{"formula": "TaW₃Se₆Te₂", "sg": "#156", "case": "arsenic at the tellurium position (AsTe) (next to 3 Ta), 1/6 substitution", "xc": "r²SCAN+D3(BJ)", "a-axis lattice constant [Å]": 3.375, "unit cell dimension c [Å]": 26.61, "average distance from the dopant site to its 3 nearest neighbors [Å]": 2.590, "relative change in volume per atom [%]": -0.872}